Computed values

ordered Ba$_{0.25}$Ca$_{0.75}$Ti$_{2}$F$_{10}$ (space group Cm)
functional: PBE0
average volume per atom: 16.5 Å3/atom

Tm5Te8 (space group C2/m)
functional: r2SCAN+rVV10
crystal density: 7.00 g/cm^3
E$_{compound}$ − E$_{competing}$ phases: 63 meV per atom
total DOS at the Fermi energy: 0.37 per eV per atom